First-principles data

Be₂GeO₄(110) surface [I-4, #82]
functional: r2SCAN
surface formation energy: 1.7 J/m²

cassiterite (O₂Sn), temperature: 300, grain: 20
functional: Boltzmann equation in PET-MAD, on a structure that the potential relaxed and DFT didn't
directionally averaged lattice contribution to the thermal conductivity at 300 K (MLFF + BTE): 44.87 W/(m·K)
κ_ph at 300 K along the most thermally conductive direction, from the BTE using a machine learning potential (MLP): 59.52 W/(m·K)
κ_L along the lowest-κ direction at 300 K (MLIP, BTE): 37.55 W/(m·K)
ratio of largest to smallest principal lattice thermal conductivity at 300 K from the phonon Boltzmann equation with a machine-learnt potential: 1.58
isotopically pure mean κ_L at 300 K (MLIP, BTE): 47.57 W/(m·K)
average fractional linewidth Γ/ω at T = 300 K from the phonon BTE with an ML potential: 0.67 %
experimental value: thermal conductivity = 0.29 W/(cm K)

titanium molybdenum carbide (TiMoC₂) [P6₃/mmc, #194], spin-orbit: if heavy
functional: phonons alone in r2SCAN, at 300 K
intrinsic (phonon-limited) resistivity ρ_e-ph at T = 300 K (r²SCAN plus SOC correction, if any): 33.01 micro-ohm cm
electron mean free path λ at 300 K (r2SCAN, with any SOC correction): 25.6 nm

GeO₆Ti₂ [I4₁/amd, #141]
functional: r2SCAN
electronic contribution to the dielectric constant from r2SCAN: 5.23

rhombohedral perovskite AlLaO₃, temperature: 300
functional: HSE06
lattice thermal conductivity along the most conductive direction at 300 K from the Boltzmann transport equation with HSE06: 10.42 W/(m·K)
average isotopically pure lattice thermal conductivity at 300 K (BTE, HSE06): 8.90 W/(m·K)
relative weight of the four-phonon channel in the scattering of phonons that carry heat, from HSE06-based Boltzmann transport at 300 K: 11.0 %
mean free path above which phonons carry half of the heat at 300 K (Boltzmann transport, HSE06): 3.9 nm
a-axis lattice thermal conductivity at 300 K (BTE, HSE06): 8.13 W/(m·K)
BTE-calculated LTC along the b axis at 300 K using HSE06: 8.13 W/(m·K)
experimental value: thermal conductivity = 0.32 W/(cm K) (single crystal, substrate at superconducting YBCO bolometer operating temperature)

bismuth nickel oxide (Bi₄Ni₂O₉) [P2₁/c, #14], temperature: 300
functional: Boltzmann equation in PET-OMat, on a structure that the potential relaxed and DFT didn't
directionally averaged lattice contribution to the thermal conductivity at 300 K (MLFF + BTE): 0.91 W/(m·K)
isotopically pure mean κ_L at 300 K (MLIP, BTE): 0.91 W/(m·K)
average fractional linewidth Γ/ω at T = 300 K from the phonon BTE with an ML potential: 6.81 %
off-diagonal share of the lattice thermal conductivity at 300 K in an MLIP-based BTE calculation: 57.89 %
proportion of heat-carrying phonon scattering due to 4-phonon interactions at 300 K (Peierls-Boltzmann equation, machine-learning force field): 15.1 %
thermal-conductivity-weighted median phonon mean free path at 300 K from the BTE with a machine-learning interatomic potential: 8.5 nm

Ge4Si5O18 [C2]
functional: G₀W₀@r2SCAN (with r2SCAN's spin-orbit coupling added)
smallest direct bandgap in single-shot GW (G₀W₀) with spin–orbit effects: 7.72 eV
lowest direct bandgap relative to the fundamental bandgap (one-shot GW with spin-orbit interaction): 0.07 eV

zinc aluminum zirconium nitride (ZnAl₄ZrN₆) [Cm, #8]
functional: r2SCAN
net magnetic moment μ: 0.0 μB per atom

intermetallic La₂Mg₁₄Ga₃ [R-3m, #166]
functional: r2SCAN
volume: 23 Å3/atom

barium mercury tin phosphide (BaHgSnP₂) [Cc, #9], temperature: 600, bands: hse06, carriers: holes, doping: 19
functional: r2SCAN's bands fitted to HSE06's (with spin-orbit coupling)
electronic band gap used (HSE06 hybrid functional, spin-orbit effects included): 0.89 eV

strontium aluminum phosphide (Sr₃Al₂P₄) [C2/c, #15]
functional: r2SCAN+rVV10
E_f: -1.2 eV atom⁻¹

AsS₂W [P3, #143]
functional: MPB, on r2SCAN+rVV10 with the gap of HSE06
minimum waveguide pitch (two guides, λ = 1550 nm): 997 nm